According to r²SCAN+rVV10, aniline adsorbed on bare cubic TaN(100), distorted (simulation cell cross-section 1.54 nm²) (remark: a structure isn't fully relaxed; the ideal slab's distortion is peculiar to this cell) has a closest C···Ta contact, C of the molecule to Ta of the surface of 2.34 Å, a maximum C-C bond elongation in the molecule upon adsorption of 11 % and a sum of the Bader net atomic charges over the adsorbed molecule of -0.93 e.

At the r²SCAN+rVV10 level, (1,3-cyclohexadiene)(p-cymene)ruthenium adsorbed on amorphous Ta2O5 surface with an OH density of 4.7 nm⁻² (simulation cell cross-section 1.27 nm²) (remark: one patch of a glass that a learned potential made; the slab has a lower form) shows a closest C···Ta contact, C of the molecule to Ta of the surface of 3.26 Å and a sum of the Bader net atomic charges over the adsorbed molecule of 0.07 e.